| Formula | Case | Theory | Remark | Result |
|---|---|---|---|---|
| amorphous gallium-zinc oxide (1:1 Ga:Zn) | Ga atom (bonded to 5 O; 3.38 Å from the defect) at an O vacancy holding one H (charge -1; as H on metal; the missing O was bonded to 2 Ga and 1 Zn; nearest metals Ga at 1.8 Å, Ga at 1.8 Å, Zn at 2.4 Å, Zn at 3.0 Å and Zn at 3.3 Å) | LAK on r2SCAN geometries | such values missed their lab check; a learned potential made the glass; metals trap two of the electrons | ⁷¹Ga C_Q -20.8 MHz |
| amorphous gallium-zinc oxide (5:1 Ga:Zn) | Ga atom (bonded to 4 O; 3.47 Å from the defect) at interstitial H (charge -1; as a hydroxyl; nearest metals Ga at 2.5 Å, Ga at 2.8 Å, Ga at 2.8 Å, Ga at 2.8 Å and Zn at 3.2 Å) | LAK on r2SCAN geometries | such values missed their lab check; a learned potential made the glass; metals trap two of the electrons | ⁷¹Ga C_Q 24.5 MHz |
| amorphous In-Ga-Zn-O (In:Ga:Zn = 1:2:1) | Ga atom (bonded to 4 O; 3.66 Å from the defect) at an O vacancy (charge 0; the missing O was bonded to 2 Ga and 1 Zn; nearest metals Ga at 1.6 Å, Ga at 1.9 Å, Zn at 2.6 Å, Ga at 3.0 Å and Ga at 3.1 Å) | LAK on r2SCAN geometries | such values missed their lab check; a learned potential made the glass | ⁷¹Ga C_Q -19.1 MHz |
| amorphous In-Ga-Zn-O (In:Ga:Zn = 1:4:1) | Ga atom (bonded to 4 O at 1.82 to 1.94 Å), quenched structure 8, no defects | HSE06 on r2SCAN geometries | such values missed their lab check; a learned potential made the glass | ⁷¹Ga C_Q 22.0 MHz |
| amorphous In-Ga oxide (In:Ga = 1:5) | Ga atom (bonded to 5 O; 3.67 Å from the defect) at an O vacancy (charge +2; the missing O was bonded to 1 In and 2 Ga; nearest metals Ga at 2.5 Å, In at 2.7 Å, In at 3.4 Å, Ga at 3.6 Å and Ga at 3.7 Å) | LAK on r2SCAN geometries | such values missed their lab check; a learned potential made the glass; includes a lasting rearrangement of the glass | ⁷¹Ga C_Q -17.0 MHz |
| amorphous In-Ga-Zn-O (In:Ga:Zn = 5:1:3) | Ga atom (bonded to 4 O; 2.62 Å from the defect) at interstitial H (charge -1; as a hydroxyl; nearest metals Zn at 2.6 Å, In at 2.6 Å, Ga at 2.6 Å, Zn at 2.6 Å and Ga at 2.7 Å) | HSE06 on r2SCAN geometries | such values missed their lab check; a learned potential made the glass; it may ionize in a larger cell; metals trap two of the electrons, and in HSE06 such forms are almost never as stable as charge +1; includes a lasting rearrangement of the glass | ⁷¹Ga C_Q 10.6 MHz |
| amorphous In-Ga oxide (In:Ga = 1:1) | Ga atom (bonded to 4 O; 3.84 Å from the defect) at interstitial H (charge +1; as a hydroxyl; nearest metals In at 2.5 Å, Ga at 2.7 Å, In at 2.7 Å, In at 2.8 Å and Ga at 2.9 Å) | HSE06 on r2SCAN geometries | such values missed their lab check; a learned potential made the glass | ⁷¹Ga C_Q -17.5 MHz |
| amorphous indium-gallium oxide (1:2 In:Ga) | Ga atom (bonded to 4 O; 3.66 Å from the defect) at an O vacancy (charge 0; the missing O was bonded to 2 Ga; nearest metals Ga at 1.6 Å, Ga at 1.7 Å, Ga at 2.6 Å, In at 3.3 Å and In at 3.5 Å) | LAK on r2SCAN geometries | such values missed their lab check; a learned potential made the glass; the sign means little, as η is near 1 | ⁷¹Ga C_Q 13.4 MHz |
| amorphous indium-gallium oxide (3:1 In:Ga) | Ga atom (bonded to 4 O; 3.20 Å from the defect) at two interstitial H from a split H2 (charge 0; as one H on metal and a hydroxyl; the metals nearest to either H are In at 1.9 Å, In at 2.4 Å, Ga at 2.4 Å, In at 2.5 Å and In at 2.9 Å) | r2SCAN | such values missed their lab check; a learned potential made the glass | ⁷¹Ga C_Q 11.9 MHz; quadrupole asymmetry parameter η 0.89 |
| amorphous In-Ga-Zn oxide (In:Ga:Zn = 1:3:6) | Ga atom (bonded to 5 O; 2.37 Å from the defect) at interstitial H (charge +1; as a hydroxyl; nearest metals Ga at 2.4 Å, Ga at 2.5 Å, Zn at 2.6 Å, Zn at 2.7 Å and Ga at 2.9 Å) | r2SCAN | such values missed their lab check; a learned potential made the glass | ⁷¹Ga C_Q -15.2 MHz; quadrupole asymmetry parameter η 0.88 |
| amorphous In-Ga-Zn-O (In:Ga:Zn = 1:1:2) | Ga atom (bonded to 4 O at 1.82 to 1.90 Å), quenched structure 7, no defects | r2SCAN | such values missed their lab check; a learned potential made the glass; the sign means little, as η is near 1 | ⁷¹Ga C_Q -10.6 MHz; quadrupole asymmetry parameter η 0.99 |
| amorphous gallium-zinc oxide (2:1 Ga:Zn) | Ga atom (with a share of the trapped electrons; neighbours O at 1.85, 1.90 and 1.93 Å; nearest metal Ga at 2.53 Å; 3.07 Å from the defect) at an O vacancy holding one H (charge -1; as H on metal; the missing O was bonded to 2 Ga and 1 Zn; nearest metals Ga at 1.8 Å, Ga at 1.9 Å, Ga at 3.1 Å, Ga at 3.1 Å and Zn at 3.3 Å) | HSE06 on r2SCAN geometries | such values missed their lab check; a learned potential made the glass; metals trap two of the electrons | ⁷¹Ga C_Q 15.4 MHz; quadrupole asymmetry parameter η 0.62 |
| amorphous InGaZnO4 generated with a cooling rate of 3 K/ps | Ga atom (with a share of the trapped electrons; neighbours O at 1.89, 1.89 and 1.99 Å; nearest metal Zn at 2.50 Å; 1.43 Å from the defect) at an O vacancy with one H 2.4 Å away (charge -1; as H on metal; the missing O was bonded to 2 Ga and 1 Zn; the metals nearest to the vacant site are Zn at 1.4 Å, Ga at 1.4 Å, Ga at 2.0 Å, Zn at 3.4 Å and Zn at 3.7 Å) | LAK on r2SCAN geometries | such values missed their lab check; a learned potential made the glass; it may ionize in a larger cell; metals trap two of the electrons, and in HSE06 such forms are almost never as stable as charge +1 | ⁷¹Ga C_Q -25.1 MHz; quadrupole asymmetry parameter η 0.70 |
| amorphous gallium-zinc oxide (1:5 Ga:Zn) | Ga atom (with a share of the trapped electrons; neighbours O at 1.86, 1.90 and 1.92 Å; nearest metal Ga at 2.55 Å; 1.46 Å from the defect) at an O vacancy (charge 0; the missing O was bonded to 2 Ga and 1 Zn; nearest metals Ga at 1.5 Å, Ga at 1.5 Å, Zn at 2.1 Å, Zn at 3.0 Å and Zn at 3.4 Å) | r2SCAN | such values missed their lab check; a learned potential made the glass; the sign means little, as η is near 1 | ⁷¹Ga C_Q 16.8 MHz; quadrupole asymmetry parameter η 1 |
| amorphous In-Ga-Zn-O (In:Ga:Zn = 2:3:1) | Ga atom (neighbours O at 1.83, 1.84 and 1.95 Å; H at 1.52 Å; nearest metal In at 3.11 Å; 1.52 Å from the defect) at an O vacancy holding two H (charge 0; as two H on metals; the missing O was bonded to 2 In and 2 Ga; nearest metals Ga at 2.2 Å, In at 2.3 Å, In at 2.4 Å, Ga at 2.5 Å and In at 3.4 Å) | LAK on r2SCAN geometries | such values missed their lab check; a learned potential made the glass; the sign means little, as η is near 1 | ⁷¹Ga C_Q 28.5 MHz; quadrupole asymmetry parameter η 0.90 |
| amorphous-phase Ga2O3 | Ga atom (bonded to 4 O; 3.36 Å from the defect) at interstitial H (charge -1; as a hydroxyl; nearest metals Ga at 2.4 Å, Ga at 2.6 Å, Ga at 3.0 Å, Ga at 3.4 Å and Ga at 3.4 Å) | LAK on r2SCAN geometries | such values missed their lab check; a learned potential made the glass; metals trap two of the electrons; includes a lasting rearrangement of the glass | ⁷¹Ga C_Q -10.6 MHz |
| amorphous In-Ga-Zn-O (In:Ga:Zn = 2:1:3) | Ga atom (bonded to 5 O at 1.87 to 2.09 Å), quenched structure 6, no defects | r2SCAN | such values missed their lab check; a learned potential made the glass; the sign means little, as η is near 1 | ⁷¹Ga C_Q -7.9 MHz; quadrupole asymmetry parameter η 0.93 |
| amorphous In-Ga-Zn oxide (In:Ga:Zn = 4:1:1) | Ga atom (bonded to 5 O; 3.24 Å from the defect) at an O vacancy (charge 0; the missing O was bonded to 3 In and 1 Zn; nearest metals In at 1.9 Å, In at 2.2 Å, Zn at 2.5 Å, In at 2.6 Å and Ga at 3.2 Å) | LAK on r2SCAN geometries | such values missed their lab check; a learned potential made the glass | ⁷¹Ga C_Q -17.2 MHz |
| amorphous In-Ga oxide (In:Ga = 2:1) | Ga atom (bonded to 4 O; 3.93 Å from the defect) at an O vacancy (charge +2; the missing O was bonded to 3 In and 1 Ga; nearest metals Ga at 1.8 Å, In at 2.1 Å, In at 2.1 Å, In at 2.6 Å and Ga at 3.8 Å) | r2SCAN | such values missed their lab check; a learned potential made the glass; includes a lasting rearrangement of the glass | ⁷¹Ga C_Q 27.1 MHz; quadrupole asymmetry parameter η 0.61 |
| amorphous In-Ga-Zn-O (In:Ga:Zn = 4:2:3) | Ga atom (bonded to 5 O; 3.76 Å from the defect) at an O vacancy holding one H (charge -1; as H on metal; the missing O was bonded to 2 In and 1 Ga; nearest metals In at 1.8 Å, In at 1.8 Å, Ga at 2.1 Å, In at 3.1 Å and Ga at 3.2 Å) | r2SCAN | such values missed their lab check; a learned potential made the glass; it may ionize in a larger cell; metals trap two of the electrons, and in HSE06 such forms are almost never as stable as charge +1 | ⁷¹Ga C_Q -18.0 MHz; quadrupole asymmetry parameter η 0.84 |
| amorphous gallium-zinc oxide (1:2 Ga:Zn) | Ga atom (bonded to 4 O; 2.55 Å from the defect) at interstitial H (charge -1; as H on metal; nearest metals Ga at 1.5 Å, Ga at 2.6 Å, Zn at 2.9 Å, Zn at 3.0 Å and Ga at 3.1 Å) | r2SCAN | such values missed their lab check; a learned potential made the glass; usually not the lowest form at this charge; includes a lasting rearrangement of the glass | ⁷¹Ga C_Q 8.0 MHz; quadrupole asymmetry parameter η 0.86 |